Simulation summary

1. LuCuNI (space group P3m1), (11-20) surface, 5.6 Å film: PBE+D3(BJ)+U (remark: doubtful: it includes the strain energy of another functional's geometry) surface formation energy 0.98 J/m^2
2. WGeSi (space group No. 63), (010) face, thickness t = 16.1 Å: PET-MAD-S 1.6 (machine-learned potential) surface formation energy 1.64 J/m^2